Simulation summary

tetragonal SnO, W interstitial (W_i), with the pure elements as reservoirs
functional: rev-vdW-DF2 with HSE06 band edges
remark: an unsure finite-size correction; a lower state may be missing; not checked against measurements
E_form (EF at midgap): 3.94 eV
favoured charge state with the Fermi energy at the middle of the band gap: 0.00 e

HfSiO4 in I41/amd, As-on-Si substitution (AsSi), with the pure elements as reservoirs
functional: rev-vdW-DF2 with HSE06 band edges
remark: not checked against measurements
E_form (EF at midgap): 6.24 eV
favoured charge state with the Fermi energy at the middle of the band gap: 1 e

4H-SiC in P63mc, Li-on-Si substitution (LiSi), on the 2a site with 4 C neighbours at a mean 1.88 Å, with the pure elements as reservoirs
functional: DFT-HSE06
remark: not checked against measurements
E_form (EF at midgap): 5.52 eV
favoured charge state with the Fermi energy at the middle of the band gap: -2 e
defect formation energy at the valence band maximum (q = +1): 5.80 eV
defect formation energy at the valence band maximum (q = 0): 6.06 eV
defect formation energy at the valence band maximum (q = -1): 7.16 eV
defect formation energy at the valence band maximum (q = -2): 8.66 eV

rhombohedral BaTiO3 in R3m, Ga on Ti's site, with the pure elements as reservoirs
functional: r2SCAN with HSE06 band edges
remark: not checked against measurements
E_form (EF at midgap): 5.11 eV
favoured charge state with the Fermi energy at the middle of the band gap: -1 e

cuprite (Cu2O), Er on Cu's site, with the pure elements as reservoirs
functional: rev-vdW-DF2 with HSE06 band edges
remark: not converged with the cell's size; the guest's 4f shell is frozen; not checked against measurements
E_form (EF at midgap): -2.86 eV
favoured charge state with the Fermi energy at the middle of the band gap: 2 e

bixbyite In2O3 in Ia-3, B-on-O substitution (BO), with the pure elements as reservoirs
functional: DFT-HSE06
remark: an unsure finite-size correction; not checked against measurements
E_form (EF at midgap): -1.76 eV
favoured charge state with the Fermi energy at the middle of the band gap: 5 e
defect formation energy at the valence band maximum (q = +5): -8.27 eV

CuAu-I Ga0.5Al0.5As, N interstitial (N_i), an ordered alloy, with the pure elements as reservoirs
functional: rev-vdW-DF2 with HSE06 band edges
remark: a lower state may be missing; not checked against measurements
E_form (EF at midgap): 1.66 eV
favoured charge state with the Fermi energy at the middle of the band gap: -1 e

Si2ON2 in Cmc21, S-on-N substitution (SN), with the pure elements as reservoirs
functional: DFT-HSE06
remark: not checked against measurements
E_form (EF at midgap): 3.73 eV
favoured charge state with the Fermi energy at the middle of the band gap: 1 e
defect formation energy at the valence band maximum (q = +1): 0.43 eV
defect formation energy at the valence band maximum (q = -1): 9.66 eV
defect formation energy at the valence band maximum (q = -3): 20.79 eV

ZnTe in F-43m, Ge-on-Te substitution (GeTe), with the pure elements as reservoirs
functional: r2SCAN+rVV10 with HSE06 band edges + a polaron self-interaction correction
remark: not checked against measurements
E_form (EF at midgap): 2.65 eV
favoured charge state with the Fermi energy at the middle of the band gap: -1 e

B-Ta2O5, La-on-Ta substitution (LaTa), with the pure elements as reservoirs
functional: DFT-HSE06
remark: a hybrid suits this metal reservoir poorly; not checked against measurements
E_form (EF at midgap): 2.38 eV
favoured charge state with the Fermi energy at the middle of the band gap: -2 e
defect formation energy at the valence band maximum (q = +4): -0.31 eV
defect formation energy at the valence band maximum (q = +2): 1.19 eV
defect formation energy at the valence band maximum (q = 0): 3.73 eV
defect formation energy at the valence band maximum (q = -2): 7.14 eV

In3AlAs4 in P-43m, Mg on In's site, an ordered alloy, with the pure elements as reservoirs
functional: DFT-HSE06
remark: not checked against measurements
E_form (EF at midgap): -0.05 eV
favoured charge state with the Fermi energy at the middle of the band gap: -1 e
defect formation energy at the valence band maximum (q = -1): 0.47 eV

monoclinic HfO2 in P21/c, Ti interstitial (Ti_i), with the pure elements as reservoirs
functional: rev-vdW-DF2 with HSE06 band edges
remark: a lower state may be missing; an unsure finite-size correction; not checked against measurements
E_form (EF at midgap): 0.60 eV
favoured charge state with the Fermi energy at the middle of the band gap: 3 e